SevenNet-0 (machine-learned potential) predicts that TaAsO (space group P2₁/c, monoclinic) (remark: doubtful: it relaxed to a cell whose proportions differ from the given one's by over 8%) has a Hill-averaged shear modulus G_H of 26.84 GPa, a VRH Young's modulus of 75.73 GPa, a ν_VRH of 0.410, a polycrystalline P-wave velocity of 4.307 km s⁻¹, a transverse acoustic velocity v_T in polycrystalline form of 1.678 km s⁻¹ and a Debye temperature Θ_D from the average sound velocity of 225.8 K. PET-OMat-S (machine-learned potential) predicts that CdZrCu4 (space group F-43m) has a Hill-averaged shear modulus G_H of 54.64 GPa, a VRH Young's modulus of 142.0 GPa, a C11 of 172.2 GPa, a C12 of 90.79 GPa, a C44 of 66.53 GPa and a ν_VRH of 0.299. MACE-MPA-0 (machine-learned potential) gives TiMnAlGa (space group I4/mmm) a Hill-averaged shear modulus G_H of 65.24 GPa, a VRH Young's modulus of 165.9 GPa, a largest normal-mode wavenumber at the simulation cell's Brillouin-zone center of 277.2 cm-1, a mixing energy relative to TiMnAl₂ and TiMnGa₂ in the P4/mmm structure of 0.023 meV per atom, a ν_VRH of 0.271 and a polycrystalline P-wave velocity of 6.094 km s⁻¹. PET-OMAD-S (machine-learned potential) predicts that Hf₂V₃Pt (space group R3̄m, rhombohedral) has a Hill-averaged shear modulus G_H of 64.83 GPa, a VRH Young's modulus of 172.3 GPa, a C11 of 235.5 GPa, a C12 of 132.1 GPa, a C13 of 124.1 GPa and a C33 of 286.1 GPa. SevenNet-0 (machine-learned potential) predicts that SrCuGe₃ (space group I4mm, tetragonal) has a Hill-averaged shear modulus G_H of 13.39 GPa, a VRH Young's modulus of 37.43 GPa, a C11 of 73.18 GPa, a C12 of 56.09 GPa, a C13 of 51.37 GPa and a C33 of 83.28 GPa. DFT (PBEsol) predicts that PdPt₃Ag₂S₆ (space group C2/m, monoclinic) has a Hill-averaged shear modulus G_H of 23.68 GPa, a VRH Young's modulus of 64.25 GPa, a largest normal-mode wavenumber at the simulation cell's Brillouin-zone center of 358.1 cm-1, a mixing energy relative to Pd₂AgS₃ and Pt₂AgS₃ in the P3̄m1 structure of -2.758 meV per atom, a ν_VRH of 0.356 and a polycrystalline P-wave velocity of 3.535 km s⁻¹. MACE-MPA-0 (machine-learned potential) predicts that Mo₂RuNi (space group Pmmm, orthorhombic) has a Hill-averaged shear modulus G_H of 92.00 GPa, a VRH Young's modulus of 244.9 GPa, a total-energy difference E − E_P4/mmm of 11.73 meV per atom, a ν_VRH of 0.331, a polycrystalline P-wave velocity of 5.906 km s⁻¹ and a transverse acoustic velocity v_T in polycrystalline form of 2.970 km s⁻¹. DFT (PBEsol) gives KNaMg₂Bi₂ (space group P4mm, tetragonal) a Hill-averaged shear modulus G_H of 11.98 GPa, a VRH Young's modulus of 30.55 GPa, a C11 of 53.85 GPa, a C12 of 7.10 GPa and a C13 of 13.61 GPa.